PBEsol on r2SCAN+rVV10 geometries gives rutile TiO2 with 1 Sb for Ti and 1 N for O in 8 formula units (lowest arrangement found, stress-free, space group Imm2, the ideal rutile cell's axes a ≤ b) (remark: not checked against measurements) a ⟨Z*aa⟩ of N of -2.56 e, a mean nitrogen dynamical effective charge along the b axis of -2.56 e, an average Born effective charge of N along the c axis of -5.09 e, a ⟨Z*aa⟩ of O of -2.94 e, a mean oxygen dynamical effective charge along the b axis of -2.94 e and an average Born effective charge of O along the c axis of -3.51 e.
PBEsol on r2SCAN+rVV10 geometries gives perovskite CaTiO3 with 1 La for Ca and 1 N for O in 8 formula units (lowest arrangement found, stress-free, space group P1, pseudocubic axes a ≤ b ≤ c) (remark: not checked against measurements) a ⟨Z*aa⟩ of N of -2.23 e, a mean nitrogen dynamical effective charge along the b axis of -2.20 e and an average Born effective charge of N along the c axis of -6.97 e.